Q: What does the relaxation of a second structure type (r2SCAN) give for half-Heusler MgCuBi in F-43m?
A: The computed functional's gap in the ZrBeSi-type form is 0.00 eV.

Q: What does the relaxation of a second structure type (r2SCAN) give for ZrNiPb in F$\bar{4}$3m, no. 216?
A: The computed functional's gap in the ZrBeSi-type form is 0.00 eV.